DFT results

MS0 predicts that AlScZr2 [P4mm] has a N(E) within ~0.2 eV of E$_{F}$ of 0.856 states/eV per atom and a mean magnitude of the group velocity on the Fermi surface of 2.965 10⁵ m/s.
BLYP predicts that TiAgB [Cmcm] (-2.4% biaxial strain parallel to (100)) has a N(E) within ~0.2 eV of E$_{F}$ of 0.378 states/eV per atom.